* Fe4InY4 (space group C2/m): DFT-r2SCAN d ln μ/d ln V of the magnetic moment μ 0.96, bulk modulus (K) 63.0 GPa
* Sc3Zr (space group Pmmn): DFT-r2SCAN d ln μ/d ln V of the magnetic moment μ 1.09, bulk modulus (K) 64.7 GPa